First-principles data

strained cells' stresses (r2SCAN) predicts that wurtzite gallium(III) phosphide (P6$_{3}$mc) (temperature: 900, bands: hse06, carriers: electrons, doping: 19) has a P-wave modulus (AMSET input) of 164 GPa.
strained cells' stresses (r2SCAN+rVV10) predicts that Ba$_{3}$MgTe$_{2}$S$_{3}$ (P2$_{1}$) has a P-wave modulus (AMSET input) of 35 GPa.
strained cells' stresses (r2SCAN) predicts that Ag6Ge4Si6P12S (I-43m) (temperature: 900, bands: hse06, carriers: holes, doping: 19) has a P-wave modulus (AMSET input) of 109 GPa.
strained cells' stresses (r2SCAN+rVV10) predicts that AsTe$_{2}$ (P2$_{1}$/c) (temperature: 900, bands: hse06, carriers: electrons, doping: 19) has a P-wave modulus (AMSET input) of 36 GPa.
strained cells' stresses (r2SCAN+rVV10) gives Ge4Te3Se (R3m) (temperature: 900, bands: hse06, carriers: electrons, doping: 19) a P-wave modulus (AMSET input) of 73 GPa.
strained cells' stresses (r2SCAN) predicts that Na$_{2}$InGaGe$_{4}$ (Cc) (temperature: 600, bands: hse06, carriers: holes, doping: 19) has a P-wave modulus (AMSET input) of 97 GPa.
strained cells' stresses (r2SCAN+rVV10) gives Ca4SbBr5 (P2/m) a P-wave modulus (AMSET input) of 33 GPa.
strained cells' stresses (r2SCAN) predicts that Ba$_{3}$GaN$_{3}$ (P2$_{1}$/c) (temperature: 900, bands: hse06, carriers: electrons, doping: 19) has a P-wave modulus (AMSET input) of 96 GPa.
strained cells' stresses (r2SCAN) predicts that Ca$_{3}$La$_{7}$Ce$_{3}$N$_{13}$ (R3) (temperature: 600, bands: hse06, carriers: electrons, doping: 19) has a P-wave modulus (AMSET input) of 193 GPa.
strained cells' stresses (r2SCAN+rVV10) predicts that CsAlSb$_{4}$ (Pnma) (temperature: 600, bands: hse06, carriers: electrons, doping: 19) has a P-wave modulus (AMSET input) of 48 GPa.
strained cells' stresses (r2SCAN+rVV10) predicts that Ag$_{3}$TaTe$_{4}$ (P$\bar{4}$3m) (temperature: 600, bands: hse06, carriers: holes, doping: 19) has a P-wave modulus (AMSET input) of 36 GPa.
strained cells' stresses (r2SCAN+U) gives TlCuO (I$\bar{4}$m2) (temperature: 900, bands: hse06, carriers: electrons, doping: 19) a P-wave modulus (AMSET input) of 45 GPa.
strained cells' stresses (r2SCAN) predicts that MgIn$_{2}$SnO$_{6}$ (R3) (temperature: 300, bands: hse06, carriers: electrons, doping: 19) has a P-wave modulus (AMSET input) of 276 GPa.
strained cells' stresses (r2SCAN) gives Zn$_{4}$SbTe$_{2}$I (I$\bar{4}$2m) (temperature: 900, bands: hse06, carriers: electrons, doping: 19) a P-wave modulus (AMSET input) of 67 GPa.
strained cells' stresses (r2SCAN) predicts that SnGeSe$_{4}$ (P4$_{1}$22) (temperature: 900, bands: hse06, carriers: holes, doping: 19) has a P-wave modulus (AMSET input) of 76 GPa.
strained cells' stresses (r2SCAN) predicts that La$_{6}$MoO$_{12}$ (R$\bar{3}$) has a P-wave modulus (AMSET input) of 202 GPa.
strained cells' stresses (r2SCAN+rVV10) gives GeSiTe3 (C2) (temperature: 600, bands: hse06, carriers: electrons, doping: 19) a P-wave modulus (AMSET input) of 30 GPa.
strained cells' stresses (r2SCAN) predicts that GaRh$_{3}$O$_{6}$ (R3) (temperature: 900, bands: hse06, carriers: electrons, doping: 19) has a P-wave modulus (AMSET input) of 382 GPa.
strained cells' stresses (r2SCAN+rVV10) gives Au$_{3}$AsS$_{3}$ (P$\bar{3}$m1) a P-wave modulus (AMSET input) of 23 GPa.
strained cells' stresses (r2SCAN) gives ZrPtPb (F-43m) (temperature: 900, bands: hse06, carriers: holes, doping: 19) a P-wave modulus (AMSET input) of 212 GPa.
strained cells' stresses (r2SCAN+rVV10) predicts that Bi$_{2}$SnTe$_{4}$ (R$\bar{3}$m) (temperature: 600, bands: hse06, carriers: holes, doping: 19) has a P-wave modulus (AMSET input) of 53 GPa.
strained cells' stresses (r2SCAN+rVV10) predicts that MgSb$_{2}$Te$_{4}$ (R$\bar{3}$m) has a P-wave modulus (AMSET input) of 59 GPa.
strained cells' stresses (r2SCAN) gives AgAlGeSe$_{4}$ (I$\bar{4}$) (temperature: 600, bands: hse06, carriers: holes, doping: 19) a P-wave modulus (AMSET input) of 61 GPa.
strained cells' stresses (r2SCAN+rVV10) predicts that Zn3TeSe2 (Cc) has a P-wave modulus (AMSET input) of 99 GPa.